DFT results

At the PBE0@PBE level, the (110) surface of zinc-blende SnC [F-43m] (7.1 Å film, hydrogen-capped) shows an electron affinity of 1.8 eV.
According to DFT (PBEsol), the (11-20) surface of GaAlPAs [P3m1] (3.9 Å film) has an electron affinity of 3.8 eV.
According to PW91, a sheet of GeBiSbSe4 [R3m] (1 layer) (remark: doubtful) has an electron affinity of 5.0 eV.
At the DFT-LDA level, a nanosheet of rhombohedral BN (number of layers: 2) (remark: doubtful) shows an electron affinity of 2.0 eV. Experiment gives BN (cubic, F-43m) an electron affinity of -0.3 eV.